am-InGaZnO₄, In atom (bonded to 4 O and 1 H; to 5 O without the defect; 1.89 Å from the defect) at an O vacancy holding one H (charge +1; as H on metal; the missing O was bonded to 2 In, 1 Ga and 1 Zn; nearest metals In at 2.0 Å, Zn at 2.1 Å, Ga at 2.2 Å, In at 2.8 Å and Zn at 3.2 Å) | DFT-r2SCAN (remark: not checked against measurements; a learned potential made the glass; without the cell's charged background, about 0.2 eV higher per unit of positive charge; with the core hole its sign may differ) | initial-state chemical shift of the In 1s binding energy from its mean in the defect-free film: 0.14 eV | initial-state In 1s core-level binding energy shift relative to the same atom in the defect-free structure: 0.54 eV
amorphous indium gallium zinc oxide with an atomic ratio of In:Ga:Zn = 2:1:1, In atom (bonded to 5 O; to 6 O without the defect; 2.19 Å from the defect) at an O vacancy (charge 0; the missing O was bonded to 3 In and 1 Zn; nearest metals Zn at 1.8 Å, In at 1.9 Å, In at 2.1 Å, In at 2.2 Å and In at 3.6 Å) | DFT-r2SCAN (remark: not checked against measurements; a learned potential made the glass; includes a lasting rearrangement of the glass; with the core hole its sign may differ) | initial-state chemical shift of the In 1s binding energy from its mean in the defect-free film: 0.15 eV | initial-state In 1s core-level binding energy shift relative to the same atom in the defect-free structure: 0.44 eV
amorphous indium gallium zinc oxide with an atomic ratio of In:Ga:Zn = 5:1:6, In atom (bonded to 5 O; 3.84 Å from the defect) at an O vacancy (charge +2; the missing O was bonded to 1 In and 3 Zn; nearest metals Zn at 1.8 Å, Zn at 2.4 Å, Zn at 2.5 Å, Zn at 2.9 Å and In at 3.2 Å) | DFT-r2SCAN (remark: not checked against measurements; a learned potential made the glass; without the cell's charged background, about 0.2 eV higher per unit of positive charge; with the core hole its sign may differ) | initial-state chemical shift of the In 1s binding energy from its mean in the defect-free film: -0.05 eV | initial-state In 1s core-level binding energy shift relative to the same atom in the defect-free structure: -0.08 eV
amorphous In-Ga-O with In:Ga = 2:1, In atom (bonded to 6 O; 2.92 Å from the defect) at interstitial H (charge -1; as H on metal; nearest metals Ga at 1.5 Å, Ga at 2.6 Å, Ga at 2.9 Å, In at 2.9 Å and In at 3.3 Å) | DFT-r2SCAN (remark: not checked against measurements; a learned potential made the glass; usually not the lowest form at this charge; includes a lasting rearrangement of the glass; without the cell's charged background, about 0.2 eV higher per unit of positive charge; with the core hole its sign may differ) | initial-state chemical shift of the In 1s binding energy from its mean in the defect-free film: -0.07 eV | initial-state In 1s core-level binding energy shift relative to the same atom in the defect-free structure: -0.21 eV
amorphous indium gallium zinc oxide with an atomic ratio of In:Ga:Zn = 3:2:1, In atom (bonded to 5 O; to 6 O without the defect; 2.29 Å from the defect) at an O vacancy holding one H (charge -1; as H on metal; the missing O was bonded to 3 In and 1 Ga; nearest metals Ga at 1.6 Å, In at 1.7 Å, In at 2.3 Å, In at 2.5 Å and Ga at 3.7 Å) | DFT-r2SCAN (remark: not checked against measurements; a learned potential made the glass; it may ionize in a larger cell; metals trap two of the electrons, and in HSE06 such forms are almost never as stable as charge +1; without the cell's charged background, about 0.2 eV higher per unit of positive charge; with the core hole its sign may differ) | initial-state chemical shift of the In 1s binding energy from its mean in the defect-free film: 0.19 eV | initial-state In 1s core-level binding energy shift relative to the same atom in the defect-free structure: 0.30 eV
amorphous In-Ga-Zn oxide (In:Ga:Zn = 5:1:3), In atom (bonded to 6 O; 3.95 Å from the defect) at an O vacancy holding one H (charge -1; as H on metal; the missing O was bonded to 2 In, 1 Ga and 1 Zn; nearest metals In at 1.8 Å, In at 1.9 Å, In at 2.7 Å, In at 3.3 Å and Ga at 3.6 Å) | DFT-r2SCAN (remark: not checked against measurements; a learned potential made the glass; it may ionize in a larger cell; metals trap two of the electrons, and in HSE06 such forms are almost never as stable as charge +1; without the cell's charged background, about 0.2 eV higher per unit of positive charge; with the core hole its sign may differ) | initial-state chemical shift of the In 1s binding energy from its mean in the defect-free film: -0.45 eV | initial-state In 1s core-level binding energy shift relative to the same atom in the defect-free structure: 0.01 eV
amorphous indium gallium zinc oxide with an atomic ratio of In:Ga:Zn = 4:2:3, In atom (bonded to 6 O; 3.87 Å from the defect) at an O vacancy holding one H (charge +1; as H on metal; the missing O was bonded to 3 In; nearest metals In at 2.1 Å, In at 2.2 Å, In at 2.4 Å, In at 3.1 Å and In at 3.2 Å) | DFT-r2SCAN (remark: not checked against measurements; a learned potential made the glass; without the cell's charged background, about 0.2 eV higher per unit of positive charge; with the core hole its sign may differ) | initial-state chemical shift of the In 1s binding energy from its mean in the defect-free film: 0.25 eV | initial-state In 1s core-level binding energy shift relative to the same atom in the defect-free structure: 0.14 eV
amorphous In-Zn-O with In:Zn = 1:5, In atom (bonded to 6 O; 3.72 Å from the defect) at an O vacancy holding one H (charge +1; as H on metal; the missing O was bonded to 4 Zn; nearest metals Zn at 1.8 Å, Zn at 1.8 Å, Zn at 2.4 Å, Zn at 2.9 Å and Zn at 3.1 Å) | DFT-r2SCAN (remark: not checked against measurements; a learned potential made the glass; without the cell's charged background, about 0.2 eV higher per unit of positive charge; with the core hole its sign may differ) | initial-state chemical shift of the In 1s binding energy from its mean in the defect-free film: -0.26 eV | initial-state In 1s core-level binding energy shift relative to the same atom in the defect-free structure: -0.32 eV
amorphous In-Zn-O with In:Zn = 2:1, In atom (bonded to 6 O; 4.00 Å from the defect) at an O vacancy holding one H (charge -1; as H on metal; the missing O was bonded to 3 In and 1 Zn; nearest metals In at 1.8 Å, In at 2.0 Å, Zn at 2.1 Å, In at 3.2 Å and In at 3.4 Å) | DFT-r2SCAN (remark: not checked against measurements; a learned potential made the glass; it may ionize in a larger cell; metals trap two of the electrons, and in HSE06 such forms are almost never as stable as charge +1; includes a lasting rearrangement of the glass; without the cell's charged background, about 0.2 eV higher per unit of positive charge; with the core hole its sign may differ) | initial-state chemical shift of the In 1s binding energy from its mean in the defect-free film: -0.01 eV | initial-state In 1s core-level binding energy shift relative to the same atom in the defect-free structure: 0.03 eV
amorphous In-Ga-O with In:Ga = 1:1, In atom (neighbours O at 2.04, 2.07, 2.10, 2.16 and 2.27 Å; nearest metal In at 3.09 Å; 3.1 Å from the defect) at interstitial H (charge +1; as a hydroxyl; nearest metals Ga at 2.4 Å, In at 2.7 Å, Ga at 2.8 Å, In at 2.9 Å and In at 3.1 Å) | DFT-r2SCAN (remark: not checked against measurements; a learned potential made the glass; includes a lasting rearrangement of the glass; without the cell's charged background, about 0.2 eV higher per unit of positive charge; with the core hole its sign may differ) | initial-state chemical shift of the In 1s binding energy from its mean in the defect-free film: 0.55 eV | initial-state In 1s core-level binding energy shift relative to the same atom in the defect-free structure: 0.39 eV
amorphous In-Zn-O with In:Zn = 5:1, In atom (bonded to 6 O; to 5 O without the defect; 3.02 Å from the defect) at an O vacancy (charge +2; the missing O was bonded to 2 In and 1 Zn; nearest metals In at 1.9 Å, Zn at 2.0 Å, In at 2.2 Å, In at 3.0 Å and In at 3.2 Å) | DFT-r2SCAN (remark: not checked against measurements; a learned potential made the glass; the structure isn't a minimum in HSE06; without the cell's charged background, about 0.2 eV higher per unit of positive charge; with the core hole its sign may differ) | initial-state chemical shift of the In 1s binding energy from its mean in the defect-free film: 0.24 eV | initial-state In 1s core-level binding energy shift relative to the same atom in the defect-free structure: -0.01 eV
am-In₂O₃, In atom (bonded to 6 O; 3.66 Å from the defect) at an O vacancy (charge 0; the missing O was bonded to 3 In; nearest metals In at 1.9 Å, In at 2.4 Å, In at 3.1 Å, In at 3.7 Å and In at 3.8 Å) | DFT-r2SCAN (remark: not checked against measurements; a learned potential made the glass; the structure isn't a minimum in HSE06; it may ionize in a larger cell; includes a lasting rearrangement of the glass; with the core hole its sign may differ) | initial-state chemical shift of the In 1s binding energy from its mean in the defect-free film: 0.06 eV | initial-state In 1s core-level binding energy shift relative to the same atom in the defect-free structure: -0.10 eV
amorphous indium gallium zinc oxide with an atomic ratio of In:Ga:Zn = 4:1:1, In atom (bonded to 5 O and 1 H; to 6 O without the defect; 2.20 Å from the defect) at an O vacancy holding one H (charge +1; as H on metal; the missing O was bonded to 2 In, 1 Ga and 1 Zn; nearest metals In at 2.1 Å, Ga at 2.1 Å, In at 2.2 Å, Zn at 2.4 Å and Zn at 3.4 Å) | DFT-r2SCAN (remark: not checked against measurements; a learned potential made the glass; without the cell's charged background, about 0.2 eV higher per unit of positive charge; with the core hole its sign may differ) | initial-state chemical shift of the In 1s binding energy from its mean in the defect-free film: 0.09 eV | initial-state In 1s core-level binding energy shift relative to the same atom in the defect-free structure: 0.26 eV
amorphous In-Zn-O with In:Zn = 1:1, In atom (neighbours O at 2.07, 2.10, 2.13, 2.18 and 2.29 Å; nearest metal In at 3.13 Å; 2.34 Å from the defect) at an O vacancy (charge +2; the missing O was bonded to 4 In; nearest metals In at 1.8 Å, In at 2.3 Å, In at 2.7 Å, In at 2.7 Å and In at 3.4 Å) | DFT-r2SCAN (remark: not checked against measurements; a learned potential made the glass; the structure isn't a minimum in HSE06; includes a lasting rearrangement of the glass; without the cell's charged background, about 0.2 eV higher per unit of positive charge; with the core hole its sign may differ) | initial-state chemical shift of the In 1s binding energy from its mean in the defect-free film: -0.07 eV | initial-state In 1s core-level binding energy shift relative to the same atom in the defect-free structure: -0.55 eV
amorphous In-Ga oxide (In:Ga = 1:5), In atom (bonded to 5 O; to 6 O without the defect; 2.03 Å from the defect) at an O vacancy (charge +2; the missing O was bonded to 1 In and 3 Ga; nearest metals In at 2.0 Å, Ga at 2.2 Å, Ga at 2.4 Å, Ga at 2.8 Å and Ga at 3.3 Å) | DFT-r2SCAN (remark: not checked against measurements; a learned potential made the glass; includes a lasting rearrangement of the glass; without the cell's charged background, about 0.2 eV higher per unit of positive charge; with the core hole its sign may differ) | initial-state chemical shift of the In 1s binding energy from its mean in the defect-free film: 0.66 eV | initial-state In 1s core-level binding energy shift relative to the same atom in the defect-free structure: 0.46 eV
amorphous indium gallium zinc oxide with an atomic ratio of In:Ga:Zn = 10:1:1, In atom (neighbours O at 2.01, 2.04, 2.11, 2.37 and 2.40 Å; nearest metal In at 3.06 Å; 2.48 Å from the defect) at an O vacancy (charge +2; the missing O was bonded to 3 In; nearest metals In at 2.3 Å, In at 2.5 Å, In at 3.0 Å, In at 3.2 Å and In at 3.5 Å) | DFT-r2SCAN (remark: not checked against measurements; a learned potential made the glass; without the cell's charged background, about 0.2 eV higher per unit of positive charge; with the core hole its sign may differ) | initial-state chemical shift of the In 1s binding energy from its mean in the defect-free film: 0.66 eV | initial-state In 1s core-level binding energy shift relative to the same atom in the defect-free structure: 0.84 eV
amorphous In-Ga-Zn oxide (In:Ga:Zn = 1:2:1), In atom (bonded to 5 O; 2.64 Å from the defect) at interstitial H (charge -1; as a hydroxyl; nearest metals Ga at 2.3 Å, Zn at 2.3 Å, In at 2.6 Å, Ga at 2.8 Å and Ga at 3.0 Å) | DFT-r2SCAN (remark: not checked against measurements; a learned potential made the glass; it may ionize in a larger cell; metals trap two of the electrons, and in HSE06 such forms are almost never as stable as charge +1; without the cell's charged background, about 0.2 eV higher per unit of positive charge; with the core hole its sign may differ) | initial-state chemical shift of the In 1s binding energy from its mean in the defect-free film: 0.36 eV | initial-state In 1s core-level binding energy shift relative to the same atom in the defect-free structure: 0.25 eV
amorphous indium gallium zinc oxide with an atomic ratio of In:Ga:Zn = 2:1:2, In atom (bonded to 5 O; to 6 O without the defect; 2.47 Å from the defect) at an O vacancy holding one H (charge -1; as H on metal; the missing O was bonded to 3 In and 1 Ga; nearest metals Ga at 1.6 Å, In at 2.2 Å, In at 2.4 Å, In at 2.5 Å and Ga at 3.4 Å) | DFT-r2SCAN (remark: not checked against measurements; a learned potential made the glass; it may ionize in a larger cell; metals trap two of the electrons, and in HSE06 such forms are almost never as stable as charge +1; includes a lasting rearrangement of the glass; without the cell's charged background, about 0.2 eV higher per unit of positive charge; with the core hole its sign may differ) | initial-state chemical shift of the In 1s binding energy from its mean in the defect-free film: 0.02 eV | initial-state In 1s core-level binding energy shift relative to the same atom in the defect-free structure: 0.09 eV
amorphous In-Ga-O with In:Ga = 3:1, In atom (bonded to 5 O; 2.62 Å from the defect) at interstitial H (charge -1; as a hydroxyl; nearest metals In at 2.6 Å, In at 2.6 Å, In at 2.6 Å, In at 2.8 Å and In at 3.1 Å) | DFT-r2SCAN (remark: not checked against measurements; a learned potential made the glass; it may ionize in a larger cell; metals trap two of the electrons, and in HSE06 such forms are almost never as stable as charge +1; includes a lasting rearrangement of the glass; without the cell's charged background, about 0.2 eV higher per unit of positive charge; with the core hole its sign may differ) | initial-state chemical shift of the In 1s binding energy from its mean in the defect-free film: -0.03 eV | initial-state In 1s core-level binding energy shift relative to the same atom in the defect-free structure: -0.07 eV
amorphous indium gallium zinc oxide with an atomic ratio of In:Ga:Zn = 1:1:2, In atom (with a share of the trapped electrons; neighbours O at 2.12, 2.16, 2.19 and 2.48 Å; nearest metal Zn at 2.58 Å; 1.81 Å from the defect) at an O vacancy (charge 0; the missing O was bonded to 3 In and 1 Zn; nearest metals In at 1.8 Å, Zn at 1.8 Å, In at 2.2 Å, In at 2.9 Å and Zn at 3.7 Å) | DFT-r2SCAN (remark: not checked against measurements; a learned potential made the glass; with the core hole its sign may differ) | initial-state chemical shift of the In 1s binding energy from its mean in the defect-free film: 0.48 eV | initial-state In 1s core-level binding energy shift relative to the same atom in the defect-free structure: 0.26 eV
amorphous indium gallium zinc oxide with an atomic ratio of In:Ga:Zn = 2:1:3, In atom (bonded to 6 O; 2.56 Å from the defect) at interstitial H (charge +1; as a hydroxyl; nearest metals In at 2.3 Å, Zn at 2.5 Å, In at 2.6 Å, Zn at 3.0 Å and In at 3.1 Å) | DFT-r2SCAN (remark: not checked against measurements; a learned potential made the glass; without the cell's charged background, about 0.2 eV higher per unit of positive charge; with the core hole its sign may differ) | initial-state chemical shift of the In 1s binding energy from its mean in the defect-free film: -0.73 eV | initial-state In 1s core-level binding energy shift relative to the same atom in the defect-free structure: -0.05 eV
amorphous indium gallium zinc oxide with an atomic ratio of In:Ga:Zn = 3:1:1, In atom (bonded to 5 O; to 6 O without the defect; 2.56 Å from the defect) at an O vacancy (charge 0; the missing O was bonded to 4 In; nearest metals In at 1.9 Å, In at 2.0 Å, In at 2.6 Å, In at 2.6 Å and In at 3.6 Å) | DFT-r2SCAN (remark: not checked against measurements; a learned potential made the glass; with the core hole its sign may differ) | initial-state chemical shift of the In 1s binding energy from its mean in the defect-free film: 0.21 eV | initial-state In 1s core-level binding energy shift relative to the same atom in the defect-free structure: 0.18 eV
amorphous In-Zn oxide (In:Zn = 1:2), In atom (bonded to 5 O; to 6 O without the defect; 3.19 Å from the defect) at an O vacancy (charge +2; the missing O was bonded to 3 In and 1 Zn; nearest metals In at 2.3 Å, Zn at 2.5 Å, In at 2.7 Å, In at 3.2 Å and In at 3.3 Å) | DFT-r2SCAN (remark: not checked against measurements; a learned potential made the glass; without the cell's charged background, about 0.2 eV higher per unit of positive charge; with the core hole its sign may differ) | initial-state chemical shift of the In 1s binding energy from its mean in the defect-free film: 0.00 eV | initial-state In 1s core-level binding energy shift relative to the same atom in the defect-free structure: -0.03 eV
amorphous indium gallium zinc oxide with an atomic ratio of In:Ga:Zn = 1:1:4, In atom (with a share of the trapped electrons; neighbours O at 2.07, 2.15 and 2.42 Å; nearest metal Zn at 2.80 Å; 2.72 Å from the defect) at interstitial H (charge -1; as a hydroxyl; nearest metals Zn at 2.5 Å, Zn at 2.6 Å, In at 2.7 Å, In at 2.8 Å and Zn at 2.9 Å) | DFT-r2SCAN (remark: not checked against measurements; a learned potential made the glass; it may ionize in a larger cell; metals trap two of the electrons, and in HSE06 such forms are almost never as stable as charge +1; without the cell's charged background, about 0.2 eV higher per unit of positive charge; with the core hole its sign may differ) | initial-state chemical shift of the In 1s binding energy from its mean in the defect-free film: 0.08 eV | initial-state In 1s core-level binding energy shift relative to the same atom in the defect-free structure: 0.12 eV
amorphous In-Ga-Zn oxide (In:Ga:Zn = 3:1:2), In atom (bonded to 6 O; 3.98 Å from the defect) at an O vacancy (charge +2; the missing O was bonded to 1 In, 1 Ga and 2 Zn; nearest metals Zn at 2.3 Å, In at 2.7 Å, Zn at 2.7 Å, Ga at 2.9 Å and Ga at 3.3 Å) | DFT-r2SCAN (remark: not checked against measurements; a learned potential made the glass; without the cell's charged background, about 0.2 eV higher per unit of positive charge; with the core hole its sign may differ) | initial-state chemical shift of the In 1s binding energy from its mean in the defect-free film: -0.10 eV | initial-state In 1s core-level binding energy shift relative to the same atom in the defect-free structure: 0.04 eV
amorphous In-Ga-Zn oxide (In:Ga:Zn = 1:3:2), In atom (bonded to 5 O; 3.31 Å from the defect) at an O vacancy holding two H (charge +2; as one H on metal and a hydroxyl; the missing O was bonded to 2 In, 1 Ga and 1 Zn; nearest metals Ga at 1.7 Å, In at 2.2 Å, Zn at 2.6 Å, In at 2.7 Å and Ga at 3.7 Å) | DFT-r2SCAN (remark: not checked against measurements; a learned potential made the glass; without the cell's charged background, about 0.2 eV higher per unit of positive charge; with the core hole its sign may differ) | initial-state chemical shift of the In 1s binding energy from its mean in the defect-free film: 0.04 eV | initial-state In 1s core-level binding energy shift relative to the same atom in the defect-free structure: -0.04 eV
amorphous In-Zn oxide (In:Zn = 1:3), In atom (neighbours O at 2.03, 2.10, 2.14, 2.19 and 2.24 Å; nearest metal Zn at 2.90 Å), defect-free, quenched sample 3 | DFT-r2SCAN (remark: not checked against measurements; a learned potential made the glass) | initial-state chemical shift of the In 1s binding energy from its mean in the defect-free film: -0.01 eV
amorphous In-Ga-Zn oxide (In:Ga:Zn = 2:2:1), In atom (bonded to 6 O; to 5 O without the defect; 2.64 Å from the defect) at interstitial H (charge -1; as a hydroxyl; nearest metals Ga at 2.4 Å, In at 2.6 Å, In at 2.6 Å, In at 2.6 Å and In at 2.9 Å) | DFT-r2SCAN (remark: not checked against measurements; a learned potential made the glass; it may ionize in a larger cell; metals trap two of the electrons, and in HSE06 such forms are almost never as stable as charge +1; without the cell's charged background, about 0.2 eV higher per unit of positive charge; with the core hole its sign may differ) | initial-state chemical shift of the In 1s binding energy from its mean in the defect-free film: -0.22 eV | initial-state In 1s core-level binding energy shift relative to the same atom in the defect-free structure: -0.56 eV
amorphous In-Ga oxide (In:Ga = 1:2), In atom (bonded to 6 O; 2.96 Å from the defect) at interstitial H (charge -1; as H on metal; nearest metals Ga at 1.5 Å, In at 3.0 Å, In at 3.0 Å, Ga at 3.1 Å and Ga at 3.2 Å) | DFT-r2SCAN (remark: not checked against measurements; a learned potential made the glass; usually not the lowest form at this charge; without the cell's charged background, about 0.2 eV higher per unit of positive charge; with the core hole its sign may differ) | initial-state chemical shift of the In 1s binding energy from its mean in the defect-free film: -0.09 eV | initial-state In 1s core-level binding energy shift relative to the same atom in the defect-free structure: -0.03 eV
amorphous indium gallium zinc oxide with an atomic ratio of In:Ga:Zn = 1:4:1, In atom (bonded to 5 O; 3.96 Å from the defect) at an O vacancy (charge +2; the missing O was bonded to 1 In and 2 Ga; nearest metals Ga at 2.1 Å, Ga at 2.3 Å, Ga at 2.5 Å, In at 2.9 Å and Ga at 2.9 Å) | DFT-r2SCAN (remark: not checked against measurements; a learned potential made the glass; without the cell's charged background, about 0.2 eV higher per unit of positive charge; with the core hole its sign may differ) | initial-state chemical shift of the In 1s binding energy from its mean in the defect-free film: 0.15 eV | initial-state In 1s core-level binding energy shift relative to the same atom in the defect-free structure: 0.14 eV